clean (110)-oriented InP surface, surface In atom (bonded to 3 P, and to Cl of the adsorbate; 0.3 Å below the adsorbate-free surface's top heavy atom) beside reacted SiHCl3 (split into Cl2HSi (on P) and Cl (on In)), coverage = 0.68/nm2 by HSE06 ΔSCF on r2SCAN+rVV10 geometries (remark: its lab check passed, but had no case like this; its calibration, in a metal, may not carry over; other products may be lower) -> E_B(In 3d5/2) (adsorbate-free surface E_vac = 0, calibrated to one experimental line) 449.28 eV
reaction [Ce(C2H5O7P2)(H2O)6] ⇌ [Ce(C2H4O7P2)(H2O)4]⁻ + 2 H2O + H⁺ in aqueous solution, ligand, in any protonation state: 1-hydroxyethane-1,1-diphosphonate by ωB97M-V/SMD//B3LYP-D4 with 12 explicit outer waters (remark: this method missed its lab check; the method's mean absolute error on like measurements is 1.6 log units) -> pKa value at 25 °C 5.7, standard Gibbs free energy of reaction at 25 °C 32.7 kJ mol⁻¹
Na at the Σ3 (111)[1-10] symmetric tilt grain boundary in fcc Cu, one solute atom per 0.66 nm² by r²SCAN (remark: only its sign was checked against measurements) -> Rice-Wang ΔW_sep per solute, most favorable free-surface site on either side of the fracture (< 0 embrittling) -2.59 eV, change in work of separation per unit area (solute at its most stable site on either fracture surface) -0.62 J m⁻²
hydroxylated monoclinic-phase HfO2 (001), bridging OH site density 7.6 per nm², reaction O-H* + MgCp2 → O-Mg(C5H5)* + CpH (first ligand exchange), 1.06 nm² simulation cell by rev-vdW-DF2//r2SCAN+rVV10 (remark: not checked against measurements) -> E_ads before reaction (negative = bound) -0.92 eV, reaction energy from separated reactants to separated products -1.04 eV, E_rxn at the most stable site found (separated products vs. separated reactants) -1.78 eV, reaction energy excluding product desorption (separated reactants to adsorbed products) -1.45 eV, desorption energy of the gas-phase product 0.42 eV
Ta4N5 (space group I4/m), Cr_Ta, Δμ_i ≤ 0 and vacancy E_f ≥ 0 as the only bounds on the rich limits, no limits from other compounds by r²SCAN (remark: not checked against measurements) -> defect formation energy of dissolved Cr, Ta-rich chemical potentials, bulk Cr reference 1.15 eV, defect formation energy of dissolved Cr, N-rich chemical potentials, bulk Cr reference -0.81 eV
non-crystalline Ga-Zn oxide of metal composition Ga:Zn = 2:1, Ga atom (bonded to 4 O; 3.84 Å from the defect) at interstitial H (charge +1; as a hydroxyl; nearest metals Zn at 2.3 Å, Ga at 2.4 Å, Zn at 2.8 Å, Ga at 3.0 Å and Ga at 3.1 Å) by r²SCAN (remark: such values missed their lab check; a learned potential made the glass) -> ⁷¹Ga quadrupolar coupling constant C_Q -9.0 MHz, electric-field-gradient (EFG) asymmetry η 0.57
the reaction MoH2(EtCp)2* → MoH2(cyclo[C(CHCH3)CHCHCHCH])(EtCp)* + H* on Mo(110) precovered with 9.1 O per nm², 1.75 nm² cell by harmonic transition-state theory on rev-vdW-DF2 (remark: this method missed its lab check on clean surfaces' barriers; an adsorbate's ring lies on the surface, and has nearly left its metal; may be too fast, as any rise to the separated fragments isn't counted) -> base-10 logarithm of the forward reaction rate constant in s⁻¹ at 200 °C 8.7, base-10 logarithm of the forward reaction rate constant in s⁻¹ at 300 °C 9.3, base-10 logarithm of the forward reaction rate constant in s⁻¹ at 400 °C 9.7
non-crystalline Ga-Zn oxide of metal composition Ga:Zn = 1:2, Ga atom (neighbours O at 1.77, 1.78 and 1.80 Å; nearest metal Zn at 3.19 Å; 2.34 Å from the defect) at an O vacancy (charge +1; the missing O was bonded to 3 Ga and 1 Zn; nearest metals Ga at 1.7 Å, Ga at 1.9 Å, Ga at 2.3 Å, Zn at 2.4 Å and Ga at 3.1 Å) by r²SCAN (remark: not checked against measurements; a learned potential made the glass; this method's Ga and In couplings were 30 to 70% too small in two measured radicals; the isotropic part lacks core polarization; this form is never the stable one in HSE06) -> ⁶⁹Ga isotropic HFC constant -15.0 MHz, smallest-magnitude ⁶⁹Ga A-tensor principal value -10.4 MHz, intermediate-magnitude principal value of the ⁶⁹Ga hyperfine tensor -16.8 MHz, largest-magnitude principal component of the gallium-69 hyperfine interaction -17.7 MHz
non-crystalline In-Ga oxide of metal composition In:Ga = 1:5, O atom (bonded to 1 In and 2 Ga; 3.86 Å from the defect) at interstitial H (charge -1; as H on metal; nearest metals Ga at 1.5 Å, Ga at 2.7 Å, Ga at 2.9 Å, In at 3.2 Å and Ga at 3.3 Å) by r²SCAN (remark: such values missed their lab check; a learned potential made the glass; usually not the lowest form at this charge; includes a lasting rearrangement of the glass) -> ¹⁷O quadrupole coupling constant (C_Q) 3.92 MHz, electric-field-gradient (EFG) asymmetry η 0.27
(10-10) face of beta-Si3N4 carrying 4.5 NH2 and 4.5 NH groups per square nanometer, etch step (*N)Si(OH)3 + H2O(g) → *NH + Si(OH)4(g) (H2O breaking the last Si-N back bond; once the site has reacted with 2 H2O; the site also has a dative bond to *NH2), lateral cell size: 1.32 nm² by rev-vdW-DF2//r2SCAN+rVV10 (remark: not checked against measurements) -> adsorption energy E_ads before reaction (negative = exothermic) -0.71 eV, reaction energy from separated reactants to separated products -0.18 eV, final-state energy relative to the separated reactants (products still adsorbed) -1.54 eV, desorption energy E_des of the volatile product 1.36 eV
non-crystalline Ga-Zn oxide of metal composition Ga:Zn = 5:1, O vacancy holding one H (charge +1) by r²SCAN (remark: not checked against measurements; a learned potential made the glass; with the core hole its sign may differ; some sites include a lasting rearrangement of the glass) -> site-to-site 1σ variation in the initial-state O 1s CLS for 24 sites, each an average over O within 4 Å of the defect, relative to the same atoms without the defect 0.09 eV
α-cristobalite SiO2(101) with 4.9 single silanols per nm², band of the O-H stretch of OH bonded to Hf and Si (one mode per cell) at the reacting site before the step Hf-O-H* + AlMe3 → Hf-O-AlMe2* + CH4 (earlier: HfCl4 binds at O-H and loses Cl as HCl, then H2O replaces the grafted group's Cl with OH, releasing HCl (three times)), 1.6 nm² cell by rev-vdW-DF2 -> average length of the bonds undergoing the stretching vibration 0.979 angstrom